At the DFT (PBEsol) level, GeNiSi (Pnma) shows a formation energy of -0.21 eV per atom.

At the MACE-MPA-0 (machine-learned potential) level, NiIrCoSi6 (P3m1, no. 156) (remark: without LO-TO splitting) shows a maximum zone-center phonon frequency (no LO-TO splitting) of 360 cm^-1.

At the PET-OMat-S+D3(BJ) (machine-learned potential) level, In3Al4AsBi6 (R3m, no. 160) shows a formation energy of 0.14 eV per atom.

At the DFT (r2SCAN) level, Sn4Cu3Au (C2/m, no. 12) (-2.4% (100) biaxial strain, out-of-plane dimension fixed) shows an avg. NN distance r_NN of 2.583 Å, a minimum first-shell distance around Sn of 2.615 Å and a longest center-to-vertex distance in the Sn coordination polyhedron of 2.769 Å.